Computed values

We ran DD-PBE0 on HSE06 geometries on a defect pair of phosphorus incorporated on the silicon sublattice and nitrogen incorporated on the oxygen sublattice in alpha-quartz silicon(IV) oxide (P3221) (charge -1, spin 1/2, about C1 symmetry, nucleus: O with 1 Si at 1.60 Å and 1 P at 1.79 Å, 1.79 Å from the atom with the most spin) (remark: this charge is never the stable one) and found that its ¹⁷O hyperfine coupling (A_xx + A_yy + A_zz)/3 is -125 MHz, its b(¹⁷O) in A∥ = a + 2b is -33.1 MHz, its ¹⁷O quadrupolar coupling constant C_Q is -5.44 MHz and its spin density integrated over the atom's Voronoi cell is 0.198 electrons.